Ag at the Mg position (Ag$_{Mg}$) in MgZn$_{2}$S$_{2}$Se [Cm, #8] (sublattice concentration 1/6) was studied in DFT-r2SCAN (remark: doubtful: the moment doesn't fit the electron count, so bands are partly filled on this k-mesh), where its M$_{tot}$ per cell equals 0.890 Bohr magnetons and its largest single-site spin moment (m$_{max}$) equals 0.177 Bohr magnetons.
A (10$\bar{1}$0)-oriented film of V$_{6}$Au (thickness ≈ 10 Å, indexed as {541} in the underlying cubic cell, Mn substituted for the outermost V) was studied in DFT-HSE06, where its mean density of states in a window of roughly ±0.2 eV centred on E$_{F}$ equals 0.667 states/eV per atom.